{"formula": "Sc5AsSe4", "sg": "Immm", "case": "neutral Sc vacancy (site 2 of 3), 30-atom cell", "xc": "r2SCAN", "N(E) within ~0.4 eV of E_F [states/eV per atom]": 0.491}
{"formula": "CuIn", "sg": "P63/mmc", "xc": "HSE06", "remark": "doubtful", "N(E) within ~0.4 eV of E_F [states/eV per atom]": 0.338}